Relaxed structures from a DFT study of these cases:
- an O vacancy with added NH near the interface of amorphous HfO2 on amorphous SiO2
- an O vacancy near the interface of amorphous HfO2 on amorphous SiO2

They can include metastable forms and reference structures, such as a clean host or a free molecule. Learned potentials proposed many of the starting structures, and made any amorphous part.

A periodic cell (HHf40NO149Si35, charge +1, net moment 1 μB), relaxed in r2SCAN:
226
Lattice="11 0 0 0 11 0 0 0 24.3671" pbc="T T T"
O 7.026 3.69 0.083
Hf 8.021 7.366 0.145
Si 7.985 2.374 0.182
Hf 3.291 10.759 0.233
O 1.19 3.285 0.622
O 0.791 8.702 0.551
O 7.02 1.257 0.93
Hf 4.319 7.599 0.909
O 9.298 2.806 1.084
Hf 10.554 4.631 1.139
O 6.229 8.024 1.234
O 1.598 0.266 1.29
Hf 10.795 10.344 1.338
O 9.038 8.718 1.407
O 8.704 5.834 1.497
Hf 7.258 10.093 1.479
O 3.959 0.888 1.892
O 3.418 9.277 1.884
O 9.024 0.146 1.987
Hf 2.211 2.091 2.098
O 0.633 5.847 2.319
O 4.133 3.376 2.521
O 3.42 6.703 2.49
Hf 5.641 1.961 2.684
O 5.833 10.802 2.929
O 0.179 1.47 2.962
O 7.368 3.008 2.983
O 0.198 9.121 3.003
Hf 9.23 1.884 3.109
O 9.802 4.12 3.237
Hf 7.873 4.973 3.212
Hf 1.633 7.642 3.249
O 7.537 9.134 3.3
Hf 9.327 8.274 3.426
Hf 3.73 10.45 3.502
O 1.566 3.466 3.564
O 5.957 5.495 3.632
Hf 3.992 5.08 3.669
O 2.519 0.967 3.933
Hf 0.344 5.01 4.317
O 8.341 6.654 4.338
O 8.18 0.587 4.372
O 10.914 7.107 4.427
O 2.763 8.757 4.485
O 5.339 1.714 4.617
O 2.179 5.967 4.636
Hf 6.681 10.098 4.847
Hf 1.082 1.88 5.007
O 9.991 2.312 5.189
O 4.694 10.194 5.228
O 3.857 3.898 5.333
O 9.254 9.072 5.331
O 7.63 4.423 5.437
O 6.159 8.176 5.459
O 4.487 6.305 5.588
O 0.269 0.102 5.697
Hf 6.561 6.223 5.734
O 1.279 3.848 5.861
O 10.195 5.282 6.031
Hf 9.19 0.319 6.097
Hf 4.147 8.398 6.141
Hf 4.458 2.206 6.337
Hf 9.846 7.304 6.258
O 2.435 1.629 6.609
Hf 9.059 3.612 6.572
Hf 2.844 5.221 6.609
O 7.288 10.653 6.701
O 8.066 6.779 7.084
O 0.511 8.042 7.107
O 8.396 1.824 7.179
Hf 0.819 10.078 7.295
O 2.77 9.719 7.377
O 4.883 0.576 7.538
O 3.25 7.037 7.515
O 5.937 2.895 7.577
O 0.088 3.146 7.803
O 9.781 10.286 7.782
O 3.45 3.698 7.931
O 5.104 8.789 7.895
O 1.306 5.54 7.975
O 5.875 5.773 8.065
Hf 6.762 0.982 8.23
Hf 1.878 2.25 8.502
O 8.847 4.252 8.489
O 0.822 0.544 8.695
Hf 1.701 7.439 8.788
Hf 7.841 6.071 9.015
Hf 4.046 10.337 8.965
O 9.878 6.544 9.121
Hf 5.141 4.019 9.235
Hf 10.863 4.671 9.17
Hf 4.915 7.372 9.307
O 3.334 1.272 9.497
O 0.457 8.983 9.541
O 8.439 1.123 9.645
O 6.102 10.475 9.604
O 6.94 7.658 9.749
O 3.2 8.494 9.68
Hf 10.066 10.816 9.754
O 3.831 5.78 9.921
O 5.982 2.215 10.04
O 1.382 3.529 10.206
O 6.898 4.631 10.186
O 1.084 6.265 10.454
Hf 7.992 2.909 10.564
O 9.069 9.25 10.668
O 9.862 3.744 10.86
Hf 10.43 7.691 10.853
O 3.996 3.632 10.996
Hf 7.048 9.361 11.009
O 10.798 0.912 11.169
O 5.133 8.323 11.269
O 3.902 10.583 11.256
Hf 4.211 1.665 11.396
Hf 2.621 5.07 11.444
H 9.189 5.484 11.81
N 8.937 6.471 11.774
Hf 0.288 2.631 11.878
Si 4.188 9.292 12.191
O 7.384 10.906 12.155
O 2.373 1.902 12.313
O 7.876 2.455 12.431
O 0.367 7.914 12.53
O 5.458 1.569 12.892
O 1.042 4.375 12.935
O 7.278 8.192 12.945
Si 7.027 1.199 13.046
O 3.511 5.909 12.983
O 2.935 8.69 13.005
Si 8.382 6.999 13.282
O 5.247 9.734 13.375
Si 1.859 1.445 13.826
O 0.336 1.947 13.761
O 1.988 10.872 13.96
Si 0.059 7.628 14.085
Si 6.193 8.666 14.132
O 9.659 4.202 14.225
O 7.689 5.856 14.188
O 9.451 7.778 14.238
Si 0.262 4.594 14.402
Si 4.341 6.043 14.363
O 5.374 7.315 14.4
Si 2.303 9.364 14.357
O 7.455 0.927 14.577
O 5.082 4.612 14.588
O 0.464 6.175 14.62
O 2.815 2.181 14.873
O 0.949 8.688 14.903
Si 8.414 4.759 15.146
O 7.076 9.386 15.277
O 3.388 9.316 15.549
O 7.237 3.797 15.744
O 3.476 6.295 15.727
Si 7.683 10.855 15.745
O 0.716 3.909 15.789
Si 5.616 3.909 15.959
O 9.231 10.914 16.245
O 4.955 2.455 16.266
Si 3.4 2.015 16.373
O 9.162 5.435 16.404
O 0.31 1.467 16.834
O 3.081 0.529 16.892
Si 3.357 9.957 17.033
O 6.854 0.275 17.057
Si 0.899 2.98 17.099
O 5.078 4.832 17.2
Si 4.198 6.209 17.187
O 2.503 2.952 17.348
Si 10.02 0.68 17.448
O 5.298 7.368 17.448
O 4.773 9.858 17.716
Si 8.937 5.734 17.97
O 2.364 9.092 17.968
O 9.155 1.831 18.231
O 7.609 6.564 18.167
Si 6.176 10.384 18.2
O 3.08 6.484 18.328
O 0.16 3.505 18.451
O 10.19 6.582 18.509
Si 6.436 7.529 18.588
O 7.011 9.044 18.568
O 10.396 10.606 18.606
O 8.713 4.363 18.786
Si 2.596 7.883 19.034
Si 9.694 3.125 19.06
O 5.976 0.287 19.503
O 1.218 7.606 19.764
Si 10.671 7.248 19.889
O 5.908 7.106 20.068
Si 9.902 10.227 20.106
O 3.652 8.372 20.18
O 9.878 8.62 20.243
O 8.427 10.794 20.43
Si 7.019 0.532 20.69
O 9.681 2.88 20.679
O 7.202 2.12 20.814
O 10.456 6.177 21.097
Si 4.723 7.552 21.082
O 10.917 10.917 21.174
Si 8.366 2.873 21.634
O 3.931 6.285 21.711
O 7.817 4.341 22.023
O 6.34 10.982 22.041
O 5.401 8.501 22.238
Si 0.415 0.343 22.639
O 0.968 1.885 22.645
O 1.023 7.508 22.611
O 5.193 4.224 22.673
Si 10.649 6.585 22.653
O 2.578 4.123 22.811
Si 3.87 5.146 22.879
O 8.552 2.06 23.049
Si 6.119 9.736 23.007
O 1.723 10.294 22.97
Si 6.68 4.631 23.152
O 9.413 7.453 23.16
Si 1.588 8.676 23.536
Si 1.952 2.821 23.552
O 6.758 6.163 23.577
O 10.765 5.337 23.697
O 10.419 0.012 23.841
O 7.486 9.344 23.798
O 3.181 8.616 23.853
O 3.073 1.81 24.154
O 3.927 5.921 24.293
O 5.243 10.273 24.287

A periodic cell (HHf40NO149Si35, charge +3, net moment 1 μB), relaxed in r2SCAN:
226
Lattice="11 0 0 0 11 0 0 0 24.3671" pbc="T T T"
O 7.02 3.694 0.085
Hf 8.036 7.376 0.08
Si 7.984 2.379 0.167
Hf 3.281 10.758 0.214
O 0.801 8.691 0.506
O 1.2 3.296 0.597
O 7.023 1.26 0.936
Hf 4.345 7.617 0.867
O 9.302 2.816 1.067
Hf 10.583 4.643 1.09
O 6.254 8.029 1.226
O 1.587 0.275 1.275
Hf 10.791 10.325 1.251
O 8.726 5.829 1.427
O 9.046 8.726 1.37
Hf 7.25 10.081 1.447
O 3.964 0.882 1.872
O 3.369 9.266 1.897
O 9.048 0.145 1.969
Hf 2.228 2.102 2.05
O 0.645 5.886 2.28
O 4.163 3.386 2.478
O 3.443 6.712 2.453
Hf 5.656 1.969 2.62
O 5.816 10.791 2.922
O 0.206 1.551 2.958
O 7.379 3.02 2.961
O 0.218 9.155 2.961
Hf 9.235 1.89 3.062
Hf 7.899 4.982 3.108
O 9.814 4.143 3.217
Hf 1.673 7.694 3.183
O 7.549 9.16 3.279
Hf 9.347 8.318 3.373
O 1.626 3.527 3.534
Hf 3.737 10.465 3.493
Hf 3.996 5.096 3.607
O 5.975 5.507 3.586
O 2.539 0.994 3.914
Hf 0.362 5.064 4.256
O 8.347 6.669 4.258
O 8.168 0.605 4.354
O 10.934 7.158 4.388
O 2.787 8.767 4.492
O 5.359 1.724 4.572
O 2.201 5.999 4.604
Hf 6.68 10.133 4.812
Hf 1.069 1.903 4.942
O 9.979 2.3 5.164
O 3.887 3.92 5.305
O 9.245 9.114 5.303
O 4.681 10.251 5.274
O 7.621 4.433 5.431
O 6.151 8.219 5.421
O 4.506 6.323 5.546
Hf 6.578 6.249 5.593
O 0.273 0.126 5.671
O 1.286 3.866 5.78
O 10.206 5.306 5.977
Hf 9.19 0.349 6.066
Hf 4.164 8.399 6.122
Hf 4.432 2.228 6.23
Hf 9.853 7.337 6.176
Hf 9.082 3.632 6.502
O 2.441 1.632 6.567
Hf 2.846 5.238 6.562
O 7.25 10.692 6.704
O 8.07 6.803 7.001
O 0.46 8.078 7.125
O 8.401 1.852 7.169
Hf 0.825 10.116 7.264
O 2.754 9.648 7.431
O 4.84 0.522 7.527
O 3.279 7.022 7.497
O 5.873 2.798 7.575
O 0.132 3.136 7.811
O 9.806 10.339 7.771
O 3.436 3.723 7.906
O 1.278 5.577 7.934
O 5.119 8.769 7.921
O 5.849 5.745 8.056
Hf 6.821 0.994 8.25
O 8.888 4.267 8.425
Hf 1.886 2.267 8.452
O 0.889 0.528 8.719
Hf 1.725 7.451 8.731
Hf 7.805 6.015 8.865
Hf 4.037 10.228 9.018
Hf 5.129 3.996 9.232
Hf 10.874 4.666 9.167
O 9.79 6.506 9.295
Hf 4.96 7.319 9.323
O 3.483 1.25 9.359
O 8.448 1.127 9.632
O 0.483 8.988 9.58
O 6.128 10.457 9.603
O 3.223 8.425 9.717
O 7.002 7.551 9.828
Hf 10.085 10.822 9.75
O 3.871 5.747 9.93
O 6.013 2.209 10.043
O 1.395 3.529 10.191
O 6.93 4.616 10.155
O 1.118 6.29 10.425
Hf 8.011 2.909 10.587
O 9.086 9.238 10.657
Hf 10.482 7.721 10.817
O 9.865 3.774 10.866
O 3.994 3.599 10.969
Hf 7.067 9.352 11.012
O 10.767 0.936 11.159
O 3.866 10.56 11.215
O 5.166 8.325 11.251
Hf 4.242 1.644 11.371
Hf 2.626 5.061 11.437
Hf 0.307 2.64 11.876
H 9.31 5.472 12.144
N 9.132 6.484 12.126
Si 4.179 9.27 12.159
O 7.408 10.895 12.151
O 2.386 1.891 12.269
O 7.875 2.451 12.444
O 0.246 7.787 12.609
O 5.462 1.545 12.863
O 1.012 4.396 12.936
Si 7.034 1.184 13.049
O 3.508 5.873 12.978
O 7.31 8.194 13.022
O 2.927 8.656 12.963
O 5.236 9.744 13.327
Si 8.393 7.103 13.59
O 0.359 1.926 13.733
Si 1.885 1.429 13.797
O 2.028 10.853 13.901
O 9.635 4.224 14.211
Si 0.079 7.61 14.214
Si 6.136 8.686 14.153
Si 2.363 9.36 14.339
Si 0.251 4.573 14.425
O 7.689 5.918 14.393
Si 4.335 6.017 14.365
O 5.334 7.32 14.355
O 9.491 7.867 14.479
O 7.423 0.918 14.581
O 5.11 4.605 14.584
O 0.452 6.147 14.712
O 2.836 2.17 14.839
O 1.025 8.684 14.913
Si 8.425 4.71 15.226
O 7.012 9.4 15.299
O 3.469 9.315 15.505
O 3.469 6.268 15.721
O 7.235 3.746 15.759
O 0.702 3.84 15.774
Si 7.656 10.864 15.769
Si 5.613 3.886 15.966
O 4.952 2.431 16.249
O 9.209 10.916 16.233
Si 3.398 1.992 16.352
O 9.229 5.301 16.479
O 3.072 0.499 16.841
O 0.304 1.431 16.845
Si 3.382 9.937 17.008
O 6.844 0.293 17.083
Si 0.894 2.941 17.108
O 5.072 4.81 17.198
Si 4.19 6.185 17.189
O 2.501 2.922 17.329
O 5.284 7.355 17.428
Si 9.998 0.667 17.452
O 4.778 9.856 17.725
O 2.377 9.05 17.901
Si 8.941 5.705 18.015
O 7.591 6.523 18.093
O 9.15 1.833 18.234
Si 6.182 10.371 18.215
O 3.072 6.455 18.326
O 0.163 3.489 18.452
O 10.17 6.61 18.503
O 7.031 9.024 18.526
Si 6.444 7.511 18.551
O 10.341 10.572 18.595
O 8.728 4.367 18.882
Si 2.6 7.872 19.005
Si 9.706 3.108 19.084
O 5.976 0.245 19.533
O 1.216 7.637 19.737
Si 10.676 7.261 19.879
O 5.93 7.108 20.042
O 3.663 8.369 20.143
Si 9.885 10.217 20.111
O 9.872 8.613 20.276
O 8.419 10.78 20.481
Si 7.014 0.534 20.711
O 9.706 2.835 20.699
O 7.204 2.123 20.802
Si 4.738 7.557 21.045
O 10.482 6.164 21.068
O 10.941 10.925 21.129
Si 8.375 2.859 21.627
O 3.951 6.294 21.688
O 7.846 4.332 22.03
O 6.315 0.025 22.074
O 5.405 8.513 22.211
Si 0.434 0.356 22.587
O 0.994 1.894 22.615
Si 10.687 6.579 22.614
O 1.061 7.5 22.571
O 5.206 4.224 22.656
O 2.597 4.137 22.798
Si 3.89 5.158 22.852
O 1.736 10.303 22.946
O 8.54 2.041 23.045
Si 6.11 9.744 22.992
Si 6.691 4.628 23.135
O 9.457 7.452 23.139
Si 1.967 2.834 23.522
Si 1.605 8.677 23.49
O 6.768 6.165 23.553
O 10.806 5.333 23.661
O 10.426 0.024 23.783
O 3.193 8.636 23.835
O 7.489 9.35 23.77
O 3.073 1.822 24.163
O 3.954 5.939 24.268
O 5.245 10.238 24.311

A periodic cell (HHf40NO149Si35, charge +4), relaxed in r2SCAN:
226
Lattice="11 0 0 0 11 0 0 0 24.3671" pbc="T T T"
Hf 8.083 7.352 0.049
O 6.947 3.501 0.101
Si 8.055 2.301 0.204
Hf 3.276 10.678 0.187
O 1.255 3.297 0.502
O 0.913 8.55 0.476
Hf 4.341 7.54 0.802
O 7.319 1.093 1.091
O 9.326 2.882 1.082
Hf 10.632 4.619 1.075
Hf 10.82 10.2 1.144
O 1.596 0.24 1.3
O 6.243 8.004 1.256
O 8.987 8.882 1.343
O 8.793 5.893 1.43
Hf 7.054 9.934 1.437
O 4.014 0.86 1.795
O 3.408 9.23 1.81
Hf 2.375 2.1 1.887
O 0.667 5.832 2.287
O 9.775 0.35 2.359
O 3.482 6.664 2.387
O 4.124 3.355 2.543
Hf 5.664 1.93 2.723
O 0.415 2.13 2.869
O 7.337 3.089 2.931
O 0.254 9.034 2.863
O 5.727 10.761 2.913
Hf 9.173 2.024 3.146
Hf 7.922 5.064 3.1
Hf 1.67 7.589 3.096
O 1.243 3.296 3.317
O 9.776 4.199 3.271
O 7.592 9.304 3.302
Hf 9.37 8.4 3.392
Hf 3.628 10.428 3.458
O 6.026 5.599 3.562
Hf 4.088 5.141 3.654
O 2.533 1.067 3.863
O 8.363 6.754 4.245
O 8.075 0.732 4.347
Hf 0.309 5.082 4.353
O 10.951 7.149 4.41
O 2.756 8.712 4.407
O 2.221 5.908 4.481
O 5.418 1.692 4.643
Hf 6.586 10.227 4.829
Hf 1.192 1.954 5.098
O 10.037 2.316 5.134
O 4.58 10.246 5.202
O 3.876 3.873 5.268
O 9.356 9.181 5.277
O 7.656 4.491 5.419
O 6.123 8.265 5.357
O 4.527 6.287 5.516
Hf 6.599 6.318 5.589
O 0.32 0.176 5.689
O 1.282 3.915 5.744
Hf 9.2 0.349 6.016
O 10.178 5.362 6.05
Hf 4.129 8.402 6.083
Hf 9.862 7.384 6.192
Hf 4.489 2.242 6.344
Hf 9.077 3.641 6.531
Hf 2.779 5.16 6.534
O 2.461 1.665 6.656
O 7.301 10.687 6.661
O 8.058 6.893 7.001
O 8.412 1.855 7.126
O 0.46 8.066 7.169
O 3.148 7.039 7.333
Hf 0.822 10.111 7.281
O 2.77 9.721 7.369
O 4.921 0.592 7.514
O 5.955 2.931 7.572
O 9.79 10.368 7.759
O 3.449 3.724 7.904
O 5.105 8.743 7.862
O 0.032 3.091 7.98
O 1.288 5.533 8.037
O 5.827 5.817 8.068
Hf 6.802 1.023 8.203
O 8.834 4.322 8.424
Hf 1.854 2.296 8.551
O 0.867 0.534 8.707
Hf 1.79 7.432 8.747
Hf 7.756 6.05 8.843
Hf 4.067 10.367 8.917
Hf 5.127 4.043 9.217
Hf 10.83 4.658 9.197
O 9.743 6.562 9.333
Hf 4.977 7.403 9.34
O 3.353 1.302 9.476
O 6.164 10.459 9.546
O 8.439 1.209 9.633
O 0.52 9.009 9.55
O 3.26 8.509 9.659
Hf 10.057 10.955 9.717
O 7.034 7.598 9.843
O 3.78 5.854 9.873
O 5.98 2.245 10.032
O 6.893 4.68 10.172
O 1.369 3.611 10.273
O 1.105 6.41 10.516
Hf 7.955 2.965 10.61
Hf 10.467 7.801 10.686
O 9.114 9.329 10.652
O 9.813 3.838 10.915
O 4 3.686 10.959
Hf 7.072 9.406 10.977
O 10.805 1.02 11.139
O 3.945 10.609 11.191
O 5.198 8.348 11.271
Hf 4.185 1.708 11.38
Hf 2.624 5.12 11.421
Hf 0.258 2.716 11.934
Si 4.188 9.313 12.124
O 7.35 10.914 12.165
O 2.359 1.981 12.303
H 9.79 5.681 12.448
N 9.537 6.676 12.445
O 7.836 2.47 12.459
O 10.783 7.43 12.74
O 5.417 1.576 12.879
O 2.873 8.703 12.855
O 0.99 4.458 13.023
O 3.51 5.914 12.975
Si 6.981 1.21 13.061
O 7.346 8.206 13.066
O 5.184 9.736 13.365
Si 8.387 7.151 13.73
Si 1.875 1.481 13.816
O 0.339 1.946 13.773
O 2.063 10.903 13.887
O 9.661 4.168 14.247
Si 6.117 8.694 14.161
O 7.708 5.834 14.295
Si 2.347 9.386 14.252
Si 4.34 6.011 14.362
O 5.361 7.302 14.37
Si 0.262 4.534 14.524
Si 10.953 7.544 14.466
O 7.389 0.933 14.587
O 5.097 4.588 14.573
O 0.94 8.736 14.699
O 9.399 7.862 14.778
O 2.807 2.224 14.869
O 0.428 6.117 14.913
Si 8.409 4.647 15.205
O 6.982 9.415 15.311
O 3.381 9.232 15.465
O 7.211 3.703 15.734
O 3.462 6.251 15.712
Si 7.636 10.881 15.767
O 0.708 3.803 15.866
Si 5.591 3.856 15.951
O 4.944 2.399 16.249
O 9.198 10.927 16.207
Si 3.391 1.967 16.361
O 9.178 5.273 16.461
O 3.051 0.451 16.761
O 0.309 1.386 16.891
Si 3.36 9.895 16.958
O 6.85 0.303 17.097
Si 0.91 2.884 17.184
O 5.061 4.783 17.186
Si 4.181 6.159 17.179
O 2.516 2.852 17.399
O 5.275 7.331 17.409
Si 9.979 0.636 17.456
O 4.774 9.843 17.647
O 2.367 9.021 17.876
Si 8.925 5.665 18.006
O 7.591 6.508 18.088
Si 6.16 10.36 18.193
O 9.148 1.797 18.262
O 3.06 6.429 18.314
O 0.174 3.438 18.519
O 10.174 6.561 18.466
Si 6.437 7.494 18.528
O 7.006 9.012 18.512
O 10.29 10.496 18.562
O 8.727 4.333 18.883
Si 2.583 7.847 18.985
Si 9.7 3.074 19.113
O 5.949 0.228 19.518
O 1.192 7.624 19.709
Si 10.659 7.217 19.847
O 5.924 7.076 20.012
O 3.648 8.346 20.122
Si 9.85 10.153 20.082
O 9.825 8.549 20.253
O 8.399 10.742 20.474
Si 6.996 0.505 20.694
O 9.699 2.805 20.727
O 7.201 2.088 20.843
O 10.472 6.113 21.036
Si 4.725 7.514 21.002
O 10.941 10.845 21.078
O 3.946 6.237 21.62
Si 8.383 2.806 21.67
O 6.288 10.978 22.048
O 7.868 4.274 22.119
O 5.4 8.444 22.185
Si 0.426 0.287 22.532
O 1.093 7.432 22.5
O 0.994 1.82 22.556
O 5.218 4.192 22.644
Si 10.714 6.521 22.575
O 2.611 4.061 22.671
Si 3.882 5.102 22.778
Si 6.103 9.684 22.944
O 1.728 10.237 22.929
O 8.585 1.97 23.075
O 9.505 7.417 23.13
Si 6.686 4.533 23.204
Si 1.967 2.788 23.427
Si 1.656 8.589 23.427
O 10.828 5.292 23.637
O 6.786 6.059 23.696
O 3.249 8.589 23.746
O 7.463 9.261 23.723
O 10.405 10.955 23.719
O 3.064 1.775 24.114
O 3.898 5.883 24.197
O 5.268 10.2 24.291

A periodic cell (HHf40NO149Si35, charge +2), relaxed in r2SCAN:
226
Lattice="11 0 0 0 11 0 0 0 24.3671" pbc="T T T"
O 7.024 3.705 0.079
Hf 8.046 7.372 0.077
Si 7.974 2.38 0.174
Hf 3.278 10.77 0.201
O 1.203 3.268 0.54
O 0.77 8.698 0.455
O 7.008 1.262 0.93
Hf 4.346 7.628 0.864
O 9.309 2.817 1.04
Hf 10.631 4.644 1.101
O 1.585 0.276 1.246
O 6.266 8.02 1.218
Hf 10.793 10.33 1.234
O 8.748 5.818 1.376
O 9.043 8.729 1.359
Hf 7.262 10.092 1.45
O 3.962 0.888 1.844
O 9.057 0.165 1.937
O 3.355 9.257 1.881
Hf 2.222 2.119 2.043
O 0.669 5.915 2.257
O 3.47 6.714 2.443
O 4.2 3.377 2.471
Hf 5.67 1.958 2.643
O 7.394 3.021 2.932
O 0.235 9.15 2.925
O 5.813 10.797 2.891
O 0.229 1.563 2.95
Hf 9.278 1.911 3.049
Hf 7.918 4.976 3.059
O 9.838 4.166 3.188
Hf 1.684 7.68 3.165
O 7.584 9.214 3.29
O 1.64 3.562 3.392
Hf 9.368 8.333 3.37
O 5.992 5.51 3.526
Hf 3.708 10.472 3.476
Hf 4.004 5.078 3.604
O 2.577 1.05 3.92
O 8.341 6.688 4.188
O 8.21 0.64 4.329
Hf 0.415 5.042 4.282
O 10.947 7.152 4.384
O 2.76 8.781 4.481
O 5.432 1.697 4.607
O 2.224 6.022 4.575
Hf 6.671 10.196 4.803
Hf 1.139 2.04 4.952
O 10.013 2.374 5.157
O 4.672 10.232 5.208
O 3.915 3.914 5.301
O 9.329 9.125 5.287
O 7.636 4.456 5.381
O 6.178 8.257 5.383
O 4.544 6.327 5.507
Hf 6.602 6.296 5.488
O 0.309 0.218 5.649
O 1.29 3.921 5.817
Hf 9.225 0.399 6.041
O 10.201 5.342 5.985
Hf 4.179 8.396 6.082
Hf 9.888 7.359 6.176
Hf 4.491 2.218 6.278
Hf 9.074 3.681 6.482
Hf 2.791 5.187 6.529
O 2.462 1.668 6.599
O 7.325 10.71 6.662
O 8.069 6.817 6.964
O 8.418 1.889 7.146
O 0.481 8.092 7.155
Hf 0.855 10.147 7.191
O 3.238 7.034 7.417
O 2.786 9.697 7.381
O 4.919 0.597 7.512
O 5.938 2.923 7.561
O 9.839 10.356 7.745
O 3.441 3.747 7.932
O 5.131 8.776 7.873
O 1.279 5.585 8.037
O 0.059 3.078 8.054
O 5.814 5.798 8.112
Hf 6.806 1.032 8.181
O 8.873 4.333 8.417
Hf 1.89 2.297 8.459
O 0.916 0.512 8.669
Hf 1.795 7.479 8.73
Hf 7.761 6.034 8.819
Hf 4.065 10.38 8.908
Hf 5.137 4.034 9.204
Hf 10.859 4.671 9.2
O 9.743 6.573 9.333
Hf 4.976 7.406 9.313
O 3.359 1.319 9.484
O 6.17 10.476 9.546
O 8.459 1.167 9.63
O 0.518 9.024 9.591
O 3.27 8.527 9.684
Hf 10.121 10.926 9.69
O 7.04 7.599 9.82
O 3.804 5.862 9.917
O 5.999 2.236 10.035
O 6.931 4.65 10.164
O 1.405 3.656 10.305
O 1.125 6.442 10.518
Hf 7.99 2.935 10.585
Hf 10.472 7.79 10.689
O 9.129 9.331 10.66
O 9.83 3.842 10.93
Hf 7.086 9.408 10.932
O 4.034 3.694 10.983
O 10.836 1.028 11.113
O 3.961 10.619 11.2
O 5.22 8.353 11.271
Hf 4.212 1.717 11.365
Hf 2.65 5.134 11.407
Hf 0.295 2.725 11.899
Si 4.194 9.31 12.109
O 7.331 10.861 12.206
O 2.387 1.979 12.311
O 7.859 2.426 12.437
H 9.748 5.637 12.406
N 9.51 6.636 12.436
O 10.767 7.361 12.741
O 2.86 8.704 12.822
O 5.428 1.57 12.889
O 3.501 5.905 13.021
Si 6.988 1.189 13.059
O 0.966 4.453 13.05
O 7.326 8.171 13.069
O 5.151 9.713 13.391
Si 8.367 7.117 13.72
Si 1.878 1.478 13.805
O 0.348 1.956 13.76
O 2.033 10.894 13.886
Si 6.114 8.683 14.159
Si 2.32 9.373 14.216
O 9.642 4.144 14.305
O 7.688 5.808 14.307
Si 4.333 6.006 14.398
O 5.359 7.295 14.422
Si 0.248 4.507 14.541
Si 10.935 7.504 14.455
O 7.397 0.941 14.6
O 5.093 4.583 14.62
O 0.914 8.71 14.652
O 9.382 7.832 14.765
O 2.809 2.195 14.882
O 0.411 6.093 14.949
Si 8.397 4.65 15.244
O 6.994 9.416 15.298
O 3.332 9.206 15.444
O 7.207 3.706 15.794
O 3.464 6.239 15.76
Si 7.659 10.871 15.761
O 0.706 3.786 15.89
Si 5.585 3.841 15.989
O 9.23 10.908 16.186
O 4.949 2.374 16.267
Si 3.395 1.94 16.369
O 9.156 5.324 16.482
O 3.057 0.428 16.782
O 0.33 1.359 16.898
Si 3.376 9.868 16.93
O 6.92 0.276 17.127
Si 0.919 2.859 17.197
O 5.038 4.747 17.234
Si 4.169 6.129 17.232
Si 9.986 0.622 17.449
O 2.526 2.83 17.409
O 5.267 7.288 17.49
O 4.838 9.815 17.507
O 2.419 9.006 17.891
Si 8.934 5.678 18.039
O 9.151 1.802 18.22
O 7.585 6.484 18.173
Si 6.171 10.327 18.18
O 3.041 6.406 18.359
O 0.192 3.401 18.541
O 10.179 6.58 18.499
O 6.995 8.981 18.547
Si 6.427 7.466 18.607
O 10.279 10.503 18.579
O 8.753 4.323 18.876
Si 2.601 7.844 19.019
Si 9.704 3.051 19.11
O 5.891 0.179 19.504
O 1.194 7.665 19.723
Si 10.667 7.242 19.884
O 5.926 7.068 20.096
O 3.675 8.351 20.136
Si 9.827 10.178 20.107
O 9.827 8.573 20.273
O 8.35 10.736 20.443
Si 6.942 0.488 20.681
O 9.655 2.767 20.713
O 7.151 2.076 20.767
O 10.494 6.139 21.064
Si 4.723 7.535 21.077
O 10.883 10.905 21.106
Si 8.31 2.808 21.622
O 3.91 6.279 21.683
O 7.801 4.293 21.995
O 6.253 10.989 22.047
O 5.388 8.486 22.235
O 1.064 7.501 22.536
Si 0.418 0.345 22.556
O 0.984 1.881 22.551
Si 10.697 6.571 22.615
O 5.192 4.227 22.659
O 2.587 4.123 22.765
Si 3.869 5.148 22.858
O 1.721 10.296 22.892
O 8.473 2.003 23.038
Si 6.099 9.725 23.004
Si 6.682 4.628 23.13
O 9.457 7.441 23.116
Si 1.962 2.805 23.474
O 6.777 6.169 23.521
Si 1.599 8.682 23.46
O 10.835 5.335 23.658
O 10.419 0.034 23.759
O 3.182 8.641 23.818
O 7.494 9.352 23.75
O 3.085 1.79 24.071
O 3.938 5.945 24.26
O 5.243 10.216 24.319
